Computed values

formula & space group & system & theory & remark & result \\
\hline
antiperovskite Ca$_{3}$BiN & Pm$\bar{3}$m & self-trapped hole polaron & DFT-r2SCAN & no self-trapped carrier was found & polaron binding energy 0.00 eV \\
monoclinic YSc$_{2}$In$_{3}$Se$_{6}$ & C2/m & self-trapped hole polaron & r2SCAN+rVV10 & no self-trapped carrier was found & polaron binding energy 0.00 eV \\
LaAgOS & P4/nmm & self-trapped hole & DFT-r2SCAN & The perfect crystal gains by a distortion that a defect or a carrier set off in another calculation, so it is probably unstable at 0 K, and these numbers are for the undistorted form; no self-trapped carrier was found & polaron binding energy 0.00 eV \\
monoclinic Ca$_{2}$HfZrO$_{6}$ & P2$_{1}$/c & self-trapped hole polaron & DFT-r2SCAN & - & polaron binding energy 0.66 eV; height of the level above the top of the valence band 1.90 eV; lattice distortion energy 1.24 eV; barrier height for site-to-site hopping 0.27 eV \\